First-principles data

Ti6In2N, (111) film, about 10 Å thick (on the ordered crystal's own axes), with Al for the outermost In by DFT (PBEsol) -> magnetization M 0.31 μ_B/atom
monoclinic Sn2Pt2S5Se3 (Pm, No. 6), substitutional phosphorus impurity at the sulfur site (P_S) (site 2 of 5), 1-in-10 replacement by r2SCAN+D3(BJ) -> cell parameter a 6.362 Å, b-axis length 3.690 Å, c-axis length 11.25 Å, average distance from the impurity site to the 3 nearest atoms 2.502 Å, volume change per atom -1.382 %
monoclinic HfZr3Se6Te2 (Cm, No. 8), substitutional bromine impurity at the selenium site (Br_Se) (site 4 of 6), 1-in-24 replacement by HSE06+D3(BJ) -> calculated maximum bandgap in the neighbourhood of the Fermi energy 0.344 eV, calculated electronic gap between occupied and empty levels 0.000 eV
Ca2NiTe4O10Cl2 (P-1) by SOGGA -> calculated maximum bandgap in the neighbourhood of the Fermi energy 1.100 eV, calculated electronic gap between occupied and empty levels 1.100 eV